Within GGA-PBEsol, Pd2Au3Cu2Si3 (space group P2/m) is found to have a N(E) within ~0.4 eV of EF of 0.336 states/eV per atom.
A neutral S interstitial in Cd3Hg2S4Se (space group Cm) (30-atom cell) was studied in r²SCAN+D4, where its calculated energy gap between occupied and unoccupied states equals 0.313 eV.
the ZnAl3C3 (11-20) surface (space group R3m) (5.1 Å film) was studied in GGA-PBEsol, where its N(E) within ~0.2 eV of EF equals 0.168 states/eV per atom.
Within GGA-PBEsol, a neutral missing Sc atom (v_Sc) in Sc2TiSiO7 (space group Cm) (33-atom cell) is found to have a largest single-site spin moment (m_max) of 0.412 μB.